Crystal; Space group; System; Theory; Remark; Result
clean Co(0001) slab; -; etch step CCl4(g) → CCl3 (on 2 Co) + Cl (on 3 Co), where the CCl3 is held only through its Cl, with no bond from its C to the surface (CCl4 breaking its C-Cl bond), periodic surface cell, 0.84 nm² in area; r2SCAN+rVV10; "a far lower form of the product probably exists; a structure isn't fully relaxed"; ZPE correction to the reaction energy (separated reactants → product) -0.02 eV
HCl on clean amorphous InGaZnO4; -; associative (non-dissociative) adsorption at 0.86 nm⁻²; ωB97M-V//r2SCAN+rVV10; "not checked against measurements; one small patch, and a learned potential made the glass; at best metastable, as a reacted form is lower in r2SCAN+rVV10"; E_slab+ads − E_slab − E_ads,free -0.44 eV
substrate-free HfO2 film with a thickness of 6 cation layers, cut parallel to the (001) plane of the polar Pca21 crystal; -; polar axis c, 1×2 cell, with 2 × (OH⁻ added on the positive face and H⁺ added on the negative face), doped with 1 Y for Hf and 1 interstitial H per 52 Å² cell, dopants in the outermost cation layer at the polarization's positive face; LDA on r2SCAN+rVV10 geometries; "the same calculation in r2SCAN+rVV10 missed its lab check; includes a lasting rearrangement of the host with the dopants in the middle"; energy of segregation from the film centre (negative if exothermic) -1.112 eV per Y
amorphous Al2O3 with 7.2 OH per nm²; -; "H2 adsorbed on a full inhibitor layer of chlorotrimethylsilane (bound by SiMe3Cl + H* → SiC3H9* + HCl; 2.7 per nm²), 1.11 nm² cell, gas at 10 Pa"; transition-state theory on HSE06-D3(BJ)//r2SCAN+rVV10; "r2SCAN+rVV10 missed its lab check on layers' densities and losses; one patch of a glass that a learned potential made; the slab has a lower form"; log10 of the equilibrium fractional coverage of the molecular (non-dissociated) precursor state at 250 °C, ignoring its reactions -8.9
polar o-HfO2 co-doped with cation-site Sc (12.5%) and anion-site F (6.25%); -; 0 GPa, Hf28Sc4O60F4 quasirandom supercell, single configuration; HSE06; not checked against measurements; theoretical band gap Eg (counting any defect levels) 6.10 eV
gaseous imidazole; -; "C atom (bonded to H, C and N; the higher in binding energy of 2 such), isolated molecule"; PBEsol ΔSCF on r2SCAN+rVV10 geometries; -; "EB(C 1s) (E_vac = 0, calibrated to one experimental line) 291.37 eV; C 1s XPS peak shift in binding energy, referenced to C with 4 bonded H neighbours in CH4 vapour 0.53 eV"
GaAs (F-43m) with Ge on 6.25% of the Ga sites (1.4×10²¹ cm⁻³); -; periodic array of neutral dopants, at the undoped r2SCAN lattice, no spin-orbit coupling; LAK on r2SCAN geometries; not checked against measurements; "CBM-referenced L-valley energy of the dopant-free host 0.276 eV; conduction valley shift (EL − Ec)_doped − (EL − Ec)_undoped 0.124 eV"
In-doped 4H-SiC (P6₃mc, 1.3×10²¹ cm⁻³, 2.78% of C sites substituted); -; uncharged dopants in a regular array, each on a hexagonal site next to 4 silicon atoms, r2SCAN lattice as before doping, 3m symmetry at the dopant, SOC ignored; r2SCAN; "not checked against measurements; another form is close in energy, and other methods may prefer it"; "shift due to doping of the lowest-lying minority-spin state of the split conduction band minimum (CBM) -0.003 eV; spectral weight of the lowest level of the split conduction band edge (minority spin) 77 %; doping-induced shift of the second-lowest level of the split conduction band edge (minority spin) 0.172 eV; minority-spin spectral weight of the second-lowest level of the split conduction band edge 10 %"
Ga_Ta in Ta(110) (site depth 2.2 Å); -; -; r2SCAN+rVV10 on rescaled rev-vdW-DF2 geometries; the same calculation in rev-vdW-DF2 missed its lab check on pure metals; "Ga-on-Ta defect formation energy E_f (chemical potentials: gas-phase GaH3 − 3/2 H2 for Ga, elemental solid for Ta) -1.60 eV; ΔE_seg (this site minus the equivalent site at 4.6 Å depth) 0.34 eV"
bare Al(111) slab; -; "O atom (bonded to C, and to Al of the surface; accepting an H bond from O) of intact adsorbed acetylacetone (enol), 0.91 nm⁻² coverage"; r2SCAN ΔSCF on r2SCAN+rVV10 geometries; not checked against measurements; "core-level O 1s binding-energy shift (relative to O bonded to C in gaseous Hacac, after adding the adsorbate-free surface's work function) -1.73 eV; initial-state part of the O 1s shift (relative to O bonded to C in gaseous Hacac, after adding the adsorbate-free surface's work function) 0.58 eV; final-state (screening) part of the O 1s shift (relative to O bonded to C in gaseous Hacac, after adding the adsorbate-free surface's work function) -2.31 eV"
amorphous SiO2 with 4.1 OH per nm²; -; "reaction [C2H3O2]* + Ru(acac)2(CO)2 → [C2H3O2]Ru(acac)2(CO)* + CO (Ru(acac)2(CO)2 = bis(acetylacetonato)dicarbonylruthenium) at a full inhibitor layer of acetic acid (bound by AcOH + OH* → C2H3O2* + H2O; 3.4 per nm²), less one molecule per cell,, 1.45 nm² cell"; rev-vdW-DF2//r2SCAN+rVV10; "not checked against measurements; one patch of a glass that a learned potential made; the separated products may be too high; the slab has a lower form"; reaction energy including product desorption, relative to the separated reactants 0.62 eV
(0001)-oriented Ru with a (2×2) superstructure of hcp-bound O (one O per four surface Ru atoms); -; reaction aniline → C6H7N* (in which its C bonds to the surface's O), 1.01 nm² of surface per supercell; RPBE//r2SCAN+rVV10; r2SCAN+rVV10 missed its lab check on barriers; "Ea from the adsorbed state 1.78 eV; apparent activation energy relative to the separated reactants 1.48 eV"
decomposition of surface-bound SiI3 to surface-bound SiI2 and iodine adatom on Cu(111); -; -; optB88-vdW//rev-vdW-DF2; not checked against measurements; ΔE of reaction with adsorbates at infinite separation -0.33 eV
a-HfO2 slab with 6.7 surface OH per nm²; -; methanethiol adsorbed, 1.19 nm² of surface per supercell; r2SCAN+rVV10; "not checked against measurements; one patch of a glass that a learned potential made"; molecular E_ads, negative for exothermic adsorption -0.86 eV
orthorhombic ZrO2; Pca2_1; substitutional tin on the zirconium site; r2SCAN; this charge state isn't settled; Bader charge of the Sn atom in charge state +2 2.61 e
Si–N bond-breaking step in wet etching of silicon nitride by aqueous H3PO4 (SiF-NH at one corner of a Si4(NH)6 cage cluster, H at the others); -; 3 additional explicit H₂O, etchant at 1 mol L⁻¹, associative reaction path; ωB97M-V/C-PCM//B3LYP-D4; "this method missed its lab check; ωB97M-V's Si-N barriers are far below those from measured etch rates"; "Δ‡G at 25 °C (greatest increase from the reactants or any preceding local minimum) 34.8 kJ mol⁻¹; log10 of the pseudo-first-order Eyring rate constant per bond in s⁻¹ at 25 °C and 1 mol/L etchant 6.7"